{"formula": "HfNi3P2", "sg": "C2/m, #12", "xc": "r2SCAN", "average Bader volume per Hf atom [Å3]": 12.9, "average Bader volume per Ni atom [Å3]": 10.6, "average Bader volume per P atom [Å3]": 14.8}
{"formula": "Y2ScZnO", "sg": "P4/mmm, #123", "xc": "r2SCAN", "average Bader volume per Y atom [Å3]": 17.6, "average Bader volume per Sc atom [Å3]": 14.6, "average Bader volume per Zn atom [Å3]": 35.0, "average Bader volume per O atom [Å3]": 12.4}
{"formula": "Y8Sb3Te4", "sg": "C2/m", "xc": "r²SCAN+rVV10", "average Bader volume per Y atom [Å3]": 20.0, "average Bader volume per Sb atom [Å3]": 42.8, "average Bader volume per Te atom [Å3]": 41.0}
{"formula": "Nb2V3Ru", "sg": "R-3m", "xc": "r2SCAN", "average Bader volume per Nb atom [Å3]": 16.2, "average Bader volume per V atom [Å3]": 12.6, "average Bader volume per Ru atom [Å3]": 20.9}
{"formula": "MgZn4Co6O16", "sg": "Cm, #8", "xc": "r²SCAN+U", "average Bader volume per Mg atom [Å3]": 4.8, "average Bader volume per Zn atom [Å3]": 9.6, "average Bader volume per Co atom [Å3]": 7.0, "average Bader volume per O atom [Å3]": 11.2}
{"formula": "CsBaRhF6", "sg": "F-43m", "xc": "r2SCAN", "average Bader volume per Cs atom [Å3]": 28.1, "average Bader volume per Ba atom [Å3]": 25.4, "average Bader volume per Rh atom [Å3]": 11.3, "average Bader volume per F atom [Å3]": 14.2}
{"formula": "BiInRuO6", "sg": "P-31c, #163", "xc": "r2SCAN", "average Bader volume per Bi atom [Å3]": 16.4, "average Bader volume per In atom [Å3]": 11.5, "average Bader volume per Ru atom [Å3]": 9.7, "average Bader volume per O atom [Å3]": 13.0}
{"formula": "Cr6FeRh5", "sg": "Immm, #71", "xc": "r2SCAN", "average Bader volume per Cr atom [Å3]": 10.8, "average Bader volume per Fe atom [Å3]": 12.2, "average Bader volume per Rh atom [Å3]": 17.1}